Compound; Symmetry; Method; Result
silver iridium chloride (Ag₃IrCl₇); Cm; r2SCAN+rVV10; "mean Bader charge on silver atoms 0.66 e; mean Bader charge on iridium atoms 1.12 e; mean Bader charge on chlorine atoms -0.44 e"
intermetallic Sr₂LaAl₉; R3̄m; r2SCAN; "mean Bader charge on strontium atoms 1.19 e; mean Bader charge on lanthanum atoms 1.27 e; mean Bader charge on aluminum atoms -0.41 e"
Pr₅Si₂O₈(SeO₃)₃F; P1̄; r2SCAN; "mean Bader charge on praseodymium atoms 2.33 e; mean Bader charge on silicon atoms 3.30 e; mean Bader charge on selenium atoms 2.07 e; mean Bader charge on oxygen atoms -1.39 e; mean Bader charge on fluorine atoms -0.82 e"
Th2AlSi2; Immm; r2SCAN; "mean Bader charge on thorium atoms 1.35 e; mean Bader charge on aluminum atoms 0.49 e; mean Bader charge on silicon atoms -1.60 e"
Na₇U₅Si₄O₂₄; P1̄; r2SCAN+U; "mean Bader charge on sodium atoms 0.90 e; mean Bader charge on uranium atoms 2.88 e; mean Bader charge on silicon atoms 3.31 e; mean Bader charge on oxygen atoms -1.41 e"
manganese cobalt germanide (MnCoGe); P3m1; r2SCAN; "mean Bader charge on manganese atoms 0.67 e; mean Bader charge on cobalt atoms -0.34 e; mean Bader charge on germanium atoms -0.33 e"
thulium osmium boride (Tm₂OsB₆); Pbam; r2SCAN; "mean Bader charge on thulium atoms 1.69 e; mean Bader charge on osmium atoms -0.15 e; mean Bader charge on boron atoms -0.54 e"
intermetallic GaSn; Pm3̄m; r2SCAN; "mean Bader charge on gallium atoms -0.02 e; mean Bader charge on tin atoms 0.02 e"
ordered Cd₀.₂Zn₀.₈Se; P3m1; r2SCAN; "mean Bader charge on cadmium atoms 0.80 e; mean Bader charge on zinc atoms 0.84 e; mean Bader charge on selenium atoms -0.83 e"
C₁₆H₁₄Br₂CuN₂O₄; C2/c; r2SCAN+rVV10; "mean Bader charge on nitrogen atoms -0.70 e; mean Bader charge on hydrogen atoms 0.06 e; mean Bader charge on copper atoms 1.18 e; mean Bader charge on carbon atoms 0.21 e; mean Bader charge on oxygen atoms -0.96 e; mean Bader charge on bromine atoms -0.11 e"
K₂Ga₂O(BO₃)₂; P321; r2SCAN; "mean Bader charge on potassium atoms 0.87 e; mean Bader charge on gallium atoms 1.98 e; mean Bader charge on boron atoms 2.42 e; mean Bader charge on oxygen atoms -1.51 e"
intermetallic Nb₃Fe₈Ir; R3m; r2SCAN; "mean Bader charge on niobium atoms 1.02 e; mean Bader charge on iron atoms -0.23 e; mean Bader charge on iridium atoms -1.21 e"
Zn2In; Fd-3m; r2SCAN; "mean Bader charge on zinc atoms -0.06 e; mean Bader charge on indium atoms 0.13 e"
Ti2(SO4)3; P-1; r2SCAN+U; "mean Bader charge on titanium atoms 2.20 e; mean Bader charge on sulfur atoms 4.16 e; mean Bader charge on oxygen atoms -1.41 e"
silver zinc scandium chloride (AgZnScCl₆); P3̄1c; r2SCAN; "mean Bader charge on silver atoms 0.68 e; mean Bader charge on zinc atoms 1.24 e; mean Bader charge on scandium atoms 2.02 e; mean Bader charge on chlorine atoms -0.66 e"
Sc3Ru2Ge3; Cmcm; r2SCAN; "mean Bader charge on scandium atoms 1.57 e; mean Bader charge on ruthenium atoms -1.09 e; mean Bader charge on germanium atoms -0.85 e"